First-principles data

tetragonal Co1 Fe2 Pd1 [P4/mmm] was studied in EAM (force field), where its atomic volume equals 12.4 Å³/atom.

Within PET-OMAD-S (machine-learned potential), tetragonal ordered Hf<sub>0.5</sub>Zr<sub>0.5</sub>N [P4/mmm] is found to have an atomic volume of 11.6 Å³/atom.